First-principles data

DFT (LDA) predicts that a sheet of CdSMoO6 has an electron affinity (EA) of 6.2 eV.
HSE06@PBE gives a sheet of CaCl2 (+3% uniaxial strain in its plane, at right angles to a shortest lattice vector) an electron affinity (EA) of 1.6 eV.